First-principles data

trigonal Al₂BP₃ (P3m1), on the lattice of Ga2BP3 by DFT-LDA => theoretical bandgap energy 0.88 eV
orthorhombic TiNbGe₂ (Cmmm) by PET-OMat-S (machine-learned potential) => E_f -0.33 eV/atom
cubic MnSe₂ (manganese diselenide) (Pa3̄), +3% biaxial strain in the (001) plane by DFT (PBEsol) (remark: not the ground state) => magnetic moment per atom 0.35 Bohr magnetons per atom [experimental value: MnSe2 (P-3m1): saturation moment per atom 1.3 μB (monolayer, film, approximate, MBE-grown on GaSe-seeded GaAs)]
cubic K₄SnO₄ (potassium orthostannate) (P4̄3m) by DFT (PBEsol) => bulk modulus 33 GPa
orthorhombic BaMg₂S₃ (Cmcm) by DFT (PBEsol) => theoretical lowest direct bandgap 2.732 eV
orthorhombic FeGeSi (Ima2), +1.8% shear strain between [001] and [100] by DFT (PBEsol) => theoretical bandgap energy 0.00 eV
trigonal InGaPAs (P3m1), -0.5% biaxial strain in the (11-20) plane by PET-OMat-S+D3(BJ) (machine-learned potential) => volume per atom 24.1 Å^3/atom
GaAlAs2 (P3m1), -2% biaxial strain in the (0001) plane by GFN1-xTB (tight binding) => lowest optical phonon frequency at Γ (imaginary shown as negative) 40.06 cm^-1
InGaTe2, sheet by r2SCAN meta-GGA (remark: doubtful) => conduction band minimum below the vacuum level 3.96 eV
trigonal MoTaSTe₃ (P3m1) by r2SCAN+rVV10 => theoretical bandgap energy 0.00 eV
trigonal CrTiNbN₃ (P3̄m1), +2.4% uniaxial strain along [0001] by DFT (PBEsol) (remark: doubtful) => E_strain 4.254 meV per atom
NaCuBr2 (R-3m) by PET-OMat-S (machine-learned potential) => volume per atom 23.0 Å^3/atom